Computed values

Within transition-state theory on r2SCAN+rVV10, one NO molecule in amorphous SiBCN with 8 at.% H (Si28B24N54C8H10 model) (at one cell's bottleneck, in a ring of 2 Si, 5 B, 2 C and 5 N atoms, centred 1.23 Å from the nearest atom of the undisturbed glass, closest contact O to H 1.81 Å) (remark: not checked against measurements; the glass is a bond-switching model; the search can miss sites where the gas takes an electron or reacts; for the intact gas, which may also react with the glass; uncertain by an order of magnitude or more; a real film may be far more permeable) is found to have a log10 of the permeability in mol/(m s Pa) (that cell's, dilute gas, 200 °C) of -31.1 and a log10 of the permeability in mol/(m s Pa) (that cell's, dilute gas, 400 °C) of -26.5. One CO molecule in amorphous GeS2 was studied in transition-state theory on PBE0-D3(BJ) on r2SCAN+rVV10 geometries (remark: not checked against measurements; a learned potential made the glass; uncertain by an order of magnitude or more; a real film may be far more permeable; in some cells the barrier is only a lower bound for its path, or one of the path's saddles is unconfirmed, so the barrier may be too low), where its log10 of the permeability in mol/(m s Pa) (dilute gas, 25 °C, median over 5 cells) equals -23.3, its log10 of the permeability in mol/(m s Pa) (dilute gas, 200 °C, median over 5 cells) equals -20.2 and its log10 of the permeability in mol/(m s Pa) (dilute gas, 400 °C, median over 5 cells) equals -18.5. One Kr atom in vitreous LaAlO3 was studied in transition-state theory on rev-vdW-DF2 on r2SCAN+rVV10 geometries (remark: not checked against measurements; a learned potential made the glass; uncertain by an order of magnitude or more; a real film may be far more permeable; in some cells a lower path may be missing, or what the saddle joins is unconfirmed, or the barrier is only a lower bound for its path), where its log10 of the permeability in mol/(m s Pa) (dilute gas, 25 °C, median over 5 cells) equals -87.2, its log10 of the permeability in mol/(m s Pa) (dilute gas, 200 °C, median over 5 cells) equals -60.4 and its log10 of the permeability in mol/(m s Pa) (dilute gas, 400 °C, median over 5 cells) equals -46.8. Within transition-state theory on r2SCAN+rVV10, one H2O molecule in vitreous ZnSnO3 (remark: not checked against measurements; a learned potential made the glass; may hold only below about 10^5 Pa; for the intact gas, which may also react with the glass; may be too low, as a cell with no path isn't counted; uncertain by an order of magnitude or more; a real film may be far more permeable) is found to have a log10 of the permeability in mol/(m s Pa) (dilute gas, 25 °C, median from one cell) of -59.9. One He atom in vitreous MgAl2O4 (at one cell's bottleneck, in a ring of 3 Al, 1 Mg and 4 O atoms, centred 1.68 Å from the nearest atom of the undisturbed glass, closest contact He to Al 1.93 Å) was studied in transition-state theory on r2SCAN+rVV10 (remark: not checked against measurements; a learned potential made the glass; uncertain by an order of magnitude or more; a real film may be far more permeable), where its log10 of the permeability in mol/(m s Pa) (that cell's, dilute gas, 25 °C) equals -40.7, its log10 of the permeability in mol/(m s Pa) (that cell's, dilute gas, 200 °C) equals -30.7 and its log10 of the permeability in mol/(m s Pa) (that cell's, dilute gas, 400 °C) equals -25.6. One Kr atom in vitreous Al3O3N (at one cell's bottleneck, in a ring of 5 Al, 3 N and 2 O atoms, centred 1.85 Å from the nearest atom of the undisturbed glass, closest contact Kr to Al 2.33 Å) was studied in transition-state theory on r2SCAN+rVV10 (remark: not checked against measurements; a learned potential made the glass; bonds of the glass change; a lower path may be missing; uncertain by an order of magnitude or more; a real film may be far more permeable), where its log10 of the permeability in mol/(m s Pa) (that cell's, dilute gas, 25 °C) equals -147.3, its log10 of the permeability in mol/(m s Pa) (that cell's, dilute gas, 200 °C) equals -98.3 and its log10 of the permeability in mol/(m s Pa) (that cell's, dilute gas, 400 °C) equals -73.5. Within transition-state theory on r2SCAN+rVV10, one triplet O2 molecule in vitreous SnO2 (at one cell's bottleneck, in a ring of 5 Sn and 5 O atoms, centred 1.66 Å from the nearest atom of the undisturbed glass, closest contact O to O 2.20 Å) (remark: not checked against measurements; a learned potential made the glass; bonds of the glass change; the search can miss sites where the gas takes an electron or reacts; one of the path's saddles is unconfirmed, so the barrier may be too low; uncertain by an order of magnitude or more; a real film may be far more permeable) is found to have a log10 of the permeability in mol/(m s Pa) (that cell's, dilute gas, 25 °C) of -77.1, a log10 of the permeability in mol/(m s Pa) (that cell's, dilute gas, 200 °C) of -54.4 and a log10 of the permeability in mol/(m s Pa) (that cell's, dilute gas, 400 °C) of -42.8. One Cl2 molecule in amorphous SiO2 with one OH group to six Si (modelled as Si36O75H6) (at one cell's bottleneck, in a ring of 8 Si and 8 O atoms, centred 0.69 Å from the nearest atom of the undisturbed glass, closest contact Cl to H 2.17 Å) was studied in transition-state theory on r2SCAN+rVV10 (remark: not checked against measurements; the glass is a bond-switching model; may hold only below about 10^3 Pa; a lower path may be missing; uncertain by an order of magnitude or more; a real film may be far more permeable), where its log10 of the permeability in mol/(m s Pa) (that cell's, dilute gas, 25 °C) equals -54.3. One HCl molecule in amorphous TiSi2O6 was studied in transition-state theory on r2SCAN on r2SCAN+rVV10 geometries (remark: not checked against measurements; a learned potential made the glass; for the intact gas, which may also react with the glass; uncertain by an order of magnitude or more; a real film may be far more permeable; in some cells counted from a lower form of the glass), where its log10 of the permeability in mol/(m s Pa) (dilute gas, 200 °C, median over 5 cells) equals -34.2, its log10 of the permeability in mol/(m s Pa) (dilute gas, 400 °C, median over 5 cells) equals -28.5 and its log10 of the permeability in mol/(m s Pa) (dilute gas, 900 °C, median over 5 cells) equals -22.8. One HF molecule in borosilicate glass with a 4:15 molar ratio of boron to silicon (model composition Si30B8O72) (at one cell's bottleneck, in a ring of 6 Si, 1 B and 7 O atoms, centred 2.13 Å from the nearest atom of the undisturbed glass, closest contact H to O 1.59 Å) was studied in transition-state theory on r2SCAN+rVV10 (remark: not checked against measurements; the glass is a bond-switching model; may hold only below about 10^3 Pa; one of the path's saddles is unconfirmed, so the barrier may be too low; uncertain by an order of magnitude or more; a real film may be far more permeable), where its log10 of the permeability in mol/(m s Pa) (that cell's, dilute gas, 25 °C) equals -15.6. Within transition-state theory on r2SCAN on r2SCAN+rVV10 geometries, one HCl molecule in vitreous GeSe2 (remark: not checked against measurements; a learned potential made the glass; may hold only below about 10^4 Pa; uncertain by an order of magnitude or more; a real film may be far more permeable; in some cells the gas only turns or shifts at the saddle, or the barrier is only a lower bound for its path, or a lower path may be missing, or the top is approximate, as no saddle converged, or one of the path's saddles is unconfirmed, so the barrier may be too low) is found to have a log10 of the permeability in mol/(m s Pa) (dilute gas, 25 °C, median over 5 cells) of -28.6. One N2 molecule in vitreous GeSe (at one cell's bottleneck, in a ring of 10 Ge and 6 Se atoms, centred 2.32 Å from the nearest atom of the undisturbed glass, closest contact N to Se 2.79 Å) was studied in transition-state theory on r2SCAN+rVV10 (remark: not checked against measurements; a learned potential made the glass; uncertain by an order of magnitude or more; a real film may be far more permeable), where its log10 of the permeability in mol/(m s Pa) (that cell's, dilute gas, 25 °C) equals -31.7, its log10 of the permeability in mol/(m s Pa) (that cell's, dilute gas, 200 °C) equals -25.6 and its log10 of the permeability in mol/(m s Pa) (that cell's, dilute gas, 400 °C) equals -22.4. One NH3 molecule in vitreous As2Se3 was studied in transition-state theory on r2SCAN+rVV10 (remark: not checked against measurements; a learned potential made the glass; may hold only below about 10^4 Pa; uncertain by an order of magnitude or more; a real film may be far more permeable; in some cells one of the path's saddles is unconfirmed, so the barrier may be too low, or a lower path may be missing), where its log10 of the permeability in mol/(m s Pa) (dilute gas, 25 °C, median over 5 cells) equals -22.7. One Kr atom in vitreous Al2SiO5 (at one cell's bottleneck, in a ring of 3 Al, 4 Si and 7 O atoms, centred 0.95 Å from the nearest atom of the undisturbed glass, closest contact Kr to Al 2.56 Å) was studied in transition-state theory on r2SCAN+rVV10 (remark: not checked against measurements; a learned potential made the glass; bonds of the glass change; uncertain by an order of magnitude or more; a real film may be far more permeable), where its log10 of the permeability in mol/(m s Pa) (that cell's, dilute gas, 25 °C) equals -70.8, its log10 of the permeability in mol/(m s Pa) (that cell's, dilute gas, 200 °C) equals -50.0, its log10 of the permeability in mol/(m s Pa) (that cell's, dilute gas, 400 °C) equals -39.4 and its log10 of the permeability in mol/(m s Pa) (that cell's, dilute gas, 900 °C) equals -28.7. Within transition-state theory on PBE0-D3(BJ) on r2SCAN+rVV10 geometries, one Ar atom in vitreous Hf2Si2O5N2 (remark: not checked against measurements; a learned potential made the glass; uncertain by an order of magnitude or more; a real film may be far more permeable; in some cells what the saddle joins is unconfirmed, or the top is approximate, as no saddle converged) is found to have a log10 of the permeability in mol/(m s Pa) (dilute gas, 25 °C, median over 5 cells) of -74.2, a log10 of the permeability in mol/(m s Pa) (dilute gas, 200 °C, median over 5 cells) of -52.1, a log10 of the permeability in mol/(m s Pa) (dilute gas, 400 °C, median over 5 cells) of -40.9 and a log10 of the permeability in mol/(m s Pa) (dilute gas, 900 °C, median over 5 cells) of -29.6. One H2 molecule in vitreous Zr2Al2O7 was studied in transition-state theory on PBE0-D3(BJ) on r2SCAN+rVV10 geometries (remark: not checked against measurements; a learned potential made the glass; for the intact gas, which may also react with the glass; uncertain by an order of magnitude or more; a real film may be far more permeable; in some cells one of the path's saddles is unconfirmed, so the barrier may be too low, or a lower path may be missing, or the gas reacts beyond the saddle, or the gas only turns or shifts at the saddle), where its log10 of the permeability in mol/(m s Pa) (dilute gas, 25 °C, median over 5 cells) equals -50.7, its log10 of the permeability in mol/(m s Pa) (dilute gas, 200 °C, median over 5 cells) equals -37.1 and its log10 of the permeability in mol/(m s Pa) (dilute gas, 400 °C, median over 5 cells) equals -30.2.